Computed values

Calculations on LaRhAg (space group Pmma, orthorhombic) with r2SCAN yield an energy width ΔE of the hyperbolic window of 0.00 eV and an average interband ε₂ between 800 and 2500 nm of 28.

With r2SCAN, we obtain for CrVO4-type InPO4 (space group Cmcm) a shortest P–O bond length of 1.52 angstrom and a shortest In–O bond length of 2.10 angstrom.

With r2SCAN, we obtain for Rh4CuAl3 (space group Pmmm, orthorhombic) an imaginary dielectric function ε_2 (interband only) at 0.5 eV of 46, an imaginary dielectric function ε_2 (interband only) at 0.75 eV of 31, an imaginary dielectric function ε_2 (interband only) at 1 eV of 29, an imaginary dielectric function ε_2 (interband only) at 1.25 eV of 23, an imaginary dielectric function ε_2 (interband only) at 1.5 eV of 24 and an imaginary dielectric function ε_2 (interband only) at 2 eV of 21.

Calculations on Nb2W4Si5 (space group Ibam, orthorhombic) with r2SCAN yield a Nb 4d PDOS at E_F (states/eV/Nb atom) of 0.99, a W 5d PDOS at E_F (states/eV/W atom) of 0.84 and a Si 3p PDOS at E_F (states/eV/Si atom) of 0.083.

With r2SCAN, we obtain for Co2Ir (space group P6/mmm, hexagonal) a density of states at the Fermi level of 0.61 per eV per atom.

Calculations on BaS6 (space group Pbca, orthorhombic) with r2SCAN+rVV10 yield a conduction-band effective mass of 1.10 m_e.

Calculations on Mg2HfIn (space group P4/mmm, tetragonal) with r2SCAN yield an elastic modulus c11 of 122 GPa, an elastic modulus c12 of 66.5 GPa, an elastic modulus c13 of 41.4 GPa, an elastic modulus c33 of 119 GPa, an elastic modulus c44 of 59.5 GPa and an elastic modulus c66 of 68.2 GPa.

With r2SCAN, we obtain for In8Sb (space group I4/mmm, tetragonal) a density ρ of 7.13 g/cm3.

Calculations on In3Ga8Sn (space group R3m, rhombohedral) with r2SCAN yield an imaginary dielectric function ε_2 (interband only) at 3 eV of 4.6 and an imaginary dielectric function ε_2 (interband only) at 5 eV of 1.0.

Calculations on Sc4Pt5In (space group P4/mmm, tetragonal) with r2SCAN yield an average Bader volume of Sc of 10.0 Å³, an average Bader volume of Pt of 24.4 Å³ and an average Bader volume of In of 15.8 Å³.

With HSE06, we obtain for Cr(NH3)2HP2O7·3H2O (space group P-1, triclinic) a calculated band gap of 5.85 eV.

Calculations on LiLuCl4 (space group P2/c) with r2SCAN+rVV10 yield a DOS effective mass m_d* of the conduction band of 2.6 m_e, an effective conduction band density of states (300 K) of 1e+20 cm^-3, a spacing of the two lowest CBs of 0.00 eV, an effective mass of a hole (m*_h) of 3.4 m_e, a m_h* (DOS) of 4.6 m_e and a valence-band effective DOS at room temperature of 2.5e+20 cm^-3.

With r2SCAN+rVV10, we obtain for AlPNCl5 (space group P-1, triclinic) an average Bader charge of Al of 2.49 e, an average Bader charge of P of 3.15 e, an average Bader charge of N of -2.25 e and an average Bader charge of Cl of -0.68 e.

With r2SCAN+rVV10 shifted to the HSE06 gap, we obtain for PbPaCl6 (space group C2/m) an index of refraction along b at a wavelength of 589 nm of 1.79, a RI at 589 nm (23° from the c axis) of 1.85 and a refractive index n at 38° from [100] (λ = 589 nm) of 1.88.

Calculations on AlBS3 (space group Cmc21) with r2SCAN+rVV10 yield an average Bader charge of Al of 2.38 e, an average Bader charge of B of 1.51 e and an average Bader charge of S of -1.30 e.

With r2SCAN+U, we obtain for RbFePaO4 (space group Imma, orthorhombic) a conduction-band effective mass of 8.30 m_e.